[HSE06+D3(BJ)] H4CuO2Cl2 (space group Pmna): largest spin moment on one atom = 0.731 μB
[r²SCAN] BeCaSe2 (space group I-42d): density = 3.872 g/cm³, mean distance to the nearest neighbour = 2.410 Å, lattice constant a = 6.593 Å, lattice constant c = 8.170 Å, mean distance from the Ca site to its 4 nearest neighbours = 2.906 Å
[r²SCAN] Pb2CGe (space group R3m), ε_[0001] = +1.5%, uniaxial: density of states within about 0.2 eV of the Fermi level = 0.241 states/eV per atom, mean Fermi velocity = 5.798 10⁵ m/s, energy relative to the unstrained cell = 1.580 meV/atom, uniaxial stress, positive in tension = 1.390 GPa
[r2SCAN+D3(BJ)] PbH3Br (space group Cmc21): mean electron effective mass = 0.37 electron masses
[PBEsol] H8N2ClF (space group F-43m): computed smallest direct gap = 5.526 eV
[OFR2] Ru2CuAl6 (space group C2/c), -1.5% uniaxial strain along [010]: density of states within about 0.4 eV of the Fermi level = 0.471 states/eV per atom
[r²SCAN] AgY4Mg3 (space group P4/mmm), (110)-plane biaxial strain: -1%: strain normal to the (110) plane = 0.529 %
[r²SCAN] NiV3N (space group Pm-3m): lowest optical phonon at the zone centre (negative if imaginary) = 149.9 cm⁻¹
[SOGGA] In2Pb2O5 (space group Immm): formation energy = -0.90 eV per atom
[r²SCAN] Ba3Sc2Cr2As2O5 (space group I4/mmm), -3% biaxial strain in the (100) plane: density of states within about 0.4 eV of the Fermi level = 0.258 states/eV per atom, largest spin moment on one atom = 3.407 μB, energy relative to the unstrained cell = 12.84 meV/atom, mean in-plane stress, positive in tension = -4.067 GPa
[PBEsol] Au2Cr (space group I4/mmm), ε_[001] = -1.2%, uniaxial: volume = 16.2 Å³ per atom
[SevenNet-l3i5 (machine-learned potential)] Pt8Zr (space group I4/mmm): formation energy = -0.51 eV per atom